Calculated properties

With HSE03, we obtain for the Ag_Rh defect (site 2 of 3) in La2ScRh4Si3 in C222 (1 in 12) a density of states within about 0.4 eV of the Fermi energy of 0.487 states/eV per atom.
With r2SCAN+SOC, we obtain for Zr substituting for V in V3Ni in Pm-3n (1 in 24) a density of states within about 0.4 eV of the Fermi energy of 1.214 states/eV per atom.
With r2SCAN+D3(BJ), we obtain for the Cd_Al defect in TaCu2Al in P4mm (1 in 8) a density of states within about 0.4 eV of the Fermi energy of 0.385 states/eV per atom.
Calculations on the Sn_Sb defect in SrPdSb in P63/mmc (1 in 8) with r²SCAN yield a density of states within about 0.4 eV of the Fermi energy of 0.628 states/eV per atom.
Calculations on Ni substituting for Cu (4-fold site) in Cu5ZnO8 in I-4m2 (1 in 10) with PBEsol (remark: doubtful) yield a density of states within about 0.4 eV of the Fermi energy of 0.650 states/eV per atom, a spin polarization near the Fermi level of 13.32 %, a total magnetization of the cell of 9.852 μB and a largest atomic spin magnetic moment of 1.010 μB.
Calculations on a neutral Ga-on-Hf antisite (site 2 of 2) in Hf4CuGaC2 in P-6m2 (32-atom cell) with HSE06 yield a density of states within about 0.4 eV of the Fermi energy of 0.357 states/eV per atom.
Calculations on the neutral H_i defect in Ba2CuTeO6 in I4/mmm (30-atom cell) with HSE06 yield a density of states within about 0.4 eV of the Fermi energy of 0.070 states/eV per atom, a spin polarization near the Fermi level of -97.78 %, a total magnetization of the cell of 2 μB and a largest atomic spin magnetic moment of 0.632 μB.
With HSE06, we obtain for the Ni_Fe defect in FeCo4 in P-6m2 (25% Ni) a density of states within about 0.4 eV of the Fermi energy of 0.359 states/eV per atom, a spin polarization near the Fermi level of -37.89 %, a total magnetization of the cell of 41.17 μB and a largest atomic spin magnetic moment of 3.160 μB.